Task: estimate the DFT (r2SCAN) result for Ni2GdB2 (C2/c, no. 15).
Answer: heat of formation -0.55 eV per atom

Q: What does DFT-PBE give for Au2Ba (Fd-3m, no. 227)?
A: The heat of formation is -0.54 eV per atom.

Q: What does DFT (r2SCAN) give for Fe5Li2S8 (P1, no. 1)?
A: The heat of formation is -0.73 eV per atom.

Q: What does DFT (r2SCAN) give for NpUSe5 (Pmmn, no. 59)?
A: The heat of formation is -1.41 eV per atom.